First-principles data

Ta2N [P-31m] was studied in DFT-r2SCAN, where its phonon-limited resistivity at 300 K along the best direction equals 18.89 μΩ cm.
CrO8S2Tl [C2/m, monoclinic] was studied in r2SCAN+U, with HSE06's ε∞, where its highest vibration at Γ, with the longitudinal shift equals 1270 cm⁻¹.
Within linear response in PBEsol, Ga4S2Se3 [C2/m, monoclinic] is found to have an electron-phonon coupling λ of 0.50.
MoO3Y [Pnma, orthorhombic] was studied in r2SCAN+U (remark: without scattering by spins), where its lattice thermal conductivity along a at 300 K by the Boltzmann equation in r2SCAN+U equals 2.29 W/(m K), its lattice thermal conductivity along b at 300 K by the Boltzmann equation in r2SCAN+U equals 1.99 W/(m K), its lattice thermal conductivity along c at 300 K by the Boltzmann equation in r2SCAN+U equals 1.62 W/(m K), its lattice thermal conductivity in its best direction at 300 K by the Boltzmann equation in r2SCAN+U equals 2.29 W/(m K) and its mean lattice thermal conductivity with one isotope of each element at 300 K by the Boltzmann equation in r2SCAN+U equals 1.98 W/(m K).
Within DFT-r2SCAN, the (20-1) surface of CaAgZn [C2/m] is found to have a work function of 2.88 eV.
Within DFT-r2SCAN, LaIr2Zn2 [I4/mmm] is found to have a volume of 19.0 Å³/atom.
As4Ga4SZn [R3m, rhombohedral] was studied in DFT-HSE06, where its lattice thermal conductivity along a at 300 K by the Boltzmann equation in HSE06 equals 22.11 W/(m K), its lattice thermal conductivity along b at 300 K by the Boltzmann equation in HSE06 equals 22.11 W/(m K), its lattice thermal conductivity along c at 300 K by the Boltzmann equation in HSE06 equals 16.81 W/(m K), its free path beyond which half of the heat is carried at 300 K by the Boltzmann equation in HSE06 equals 223.8 nm, its mean lattice thermal conductivity with one isotope of each element at 300 K by the Boltzmann equation in HSE06 equals 20.71 W/(m K) and its share of the heat-carrying phonons' scattering that is by four-phonon collisions at 300 K by the Boltzmann equation in HSE06 equals 8.9 %.
GaO4V [Cmcm, orthorhombic] (temperature: 300) was studied in r2SCAN+U, where its lattice thermal conductivity in its best direction at 300 K by the Boltzmann equation in r2SCAN+U equals 15.18 W/(m K), its mean lattice thermal conductivity with one isotope of each element at 300 K by the Boltzmann equation in r2SCAN+U equals 12.75 W/(m K), its share of the heat-carrying phonons' scattering that is by four-phonon collisions at 300 K by the Boltzmann equation in r2SCAN+U equals 3.5 %, its free path beyond which half of the heat is carried at 300 K by the Boltzmann equation in r2SCAN+U equals 54.4 nm, its lattice thermal conductivity along a at 300 K by the Boltzmann equation in r2SCAN+U equals 15.18 W/(m K) and its lattice thermal conductivity along b at 300 K by the Boltzmann equation in r2SCAN+U equals 11.82 W/(m K).
BeCuGaSe3 [I-42d, tetragonal] (temperature: 600, bands: hse06, carriers: electrons, doping: 19) was studied in strained cells' levels (r2SCAN, without spin-orbit coupling), where its electrons' deformation potential equals 6.5 eV.
Within DFT-r2SCAN, LiCd7 [Fm-3m] is found to have a phonon-limited resistivity at 300 K along the best direction in r2SCAN, with any correction for spin-orbit coupling of 10.51 μΩ cm.
Within DFT-r2SCAN, Bi3CuZr5 [P6_3/mcm, hexagonal] is found to have a formation energy of -0.48 eV/atom.
stannite Cu2ZnGeS4 [I-42m] was studied in Boltzmann equation in r2SCAN, where its share of the lattice thermal conductivity that is tunnelling between modes at 300 K by the Boltzmann equation in r2SCAN equals 1.77 %, its ratio of the best direction's lattice thermal conductivity to the worst's at 300 K by the Boltzmann equation in r2SCAN equals 1.15, its lattice thermal conductivity in its worst direction at 300 K by the Boltzmann equation in r2SCAN equals 8.49 W/(m K), its mean width of the phonons, as a share of their frequency, at 300 K by the Boltzmann equation in r2SCAN equals 2.40 % and its mean lattice thermal conductivity in r2SCAN at 300 K equals 9.3 W/(m K).
Within DFT-r2SCAN, Cu2Ga7Ru [P4/mnc, tetragonal] is found to have a bulk modulus of 114 GPa.
In2OTi6 [C2/m, monoclinic] was studied in DFT-r2SCAN, where its density equals 6.03 g/cm³, its energy above competing phases equals -27 meV/atom, its cohesive energy equals 4.81 eV/atom and its states at Fermi level equals 0.47 per eV per atom.
CaOSeZn [P6_3mc, hexagonal] was studied in DFT-r2SCAN, where its volume equals 18.7 Å³/atom.
BiCuO2 [P2_1/m, monoclinic] was studied in an optimally tuned hybrid with spin-orbit coupling, where its calculated band gap equals 2.13 eV.
Mg2Na3S6Sb [C2/m, monoclinic] was studied in Boltzmann equation in the hybrid HSE06, where its share of the lattice thermal conductivity that is tunnelling between modes at 300 K by the Boltzmann equation in HSE06 equals 14.00 %, its ratio of the best direction's lattice thermal conductivity to the worst's at 300 K by the Boltzmann equation in HSE06 equals 1.68, its lattice thermal conductivity in its worst direction at 300 K by the Boltzmann equation in HSE06 equals 1.78 W/(m K), its mean width of the phonons, as a share of their frequency, at 300 K by the Boltzmann equation in HSE06 equals 2.50 % and its mean lattice thermal conductivity in HSE06 at 300 K equals 2.5 W/(m K).
Within r2SCAN, with independent particles, CaSi3Sr4 [I4/mcm, tetragonal] is found to have a film's extinction coefficient k at 365 nm of 2.27 and a film's refractive index n at 365 nm of 1.91.
Within DFT-r2SCAN, InPd2Zr2 [P4/mbm, tetragonal] is found to have a calculated band gap of 0.00 eV.
Within DFT-r2SCAN, AsPSiZn [Cc, monoclinic] is found to have a formation energy of -0.34 eV/atom.
In2LaPd4 [I4/mmm, tetragonal] was studied in DFT-r2SCAN, where its magnetic moment equals 0.00 μB/atom.
HfMnO6Sr2 [I4/m, tetragonal] was studied in DFT-r2SCAN, where its formation energy equals -3.14 eV/atom.
orthorhombic Ba2O4Si [Pnma, orthorhombic] was studied in DFT-r2SCAN, where its lattice thermal conductivity in its best direction at 300 K by the Boltzmann equation in r2SCAN equals 1.33 W/(m K).
Within strained cells' stresses (r2SCAN+rVV10), InSnTe3 [R-3, rhombohedral] (temperature: 900, bands: hse06, carriers: electrons, doping: 19) is found to have a longitudinal modulus, as AMSET was given it of 43 GPa.